Computed values

* triclinic C3H7KN8O4 [P-1]: r2SCAN+rVV10 basal spacing of the crystal 5.98 angstrom, shortest interlayer contact 1.75 angstrom
* NiTeSe [Cm]: r2SCAN+rVV10 basal spacing of the crystal 5.42 angstrom, shortest interlayer contact 3.14 angstrom
* monoclinic Tl2IrI2Br4 [C2/m]: r2SCAN+rVV10 basal spacing of the crystal 6.46 angstrom, shortest interlayer contact 3.34 angstrom
* BaSrZn3 [Cmcm]: r2SCAN+rVV10 basal spacing of the crystal 15.01 angstrom, shortest interlayer contact 4.52 angstrom
* monoclinic FeNbS5 [P21/m]: r2SCAN+rVV10 basal spacing of the crystal 7.78 angstrom, shortest interlayer contact 3.18 angstrom
* orthorhombic Ni2CuBi4 [Cmcm]: r2SCAN+rVV10 basal spacing of the crystal 6.36 angstrom, shortest interlayer contact 3.59 angstrom
* monoclinic YZrTe4 [P2/m]: r2SCAN+rVV10 basal spacing of the crystal 6.65 angstrom, shortest interlayer contact 3.84 angstrom
* CuC6N2H4SCl [Ima2]: r2SCAN+rVV10 basal spacing of the crystal 7.73 angstrom, shortest interlayer contact 2.91 angstrom
* monoclinic C12H10CdCl2N2O6 [P21/c]: r2SCAN+rVV10 basal spacing of the crystal 5.35 angstrom, shortest interlayer contact 1.74 angstrom
* monoclinic In(NH3)(NH2)F2 [P21/c]: r2SCAN+rVV10 basal spacing of the crystal 5.40 angstrom, shortest interlayer contact 1.99 angstrom
* orthorhombic BaSr2Cu [Cmcm]: r2SCAN+rVV10 basal spacing of the crystal 7.22 angstrom, shortest interlayer contact 4.48 angstrom
* triclinic GaSe2 [P-1]: r2SCAN+rVV10 basal spacing of the crystal 5.14 angstrom, shortest interlayer contact 3.46 angstrom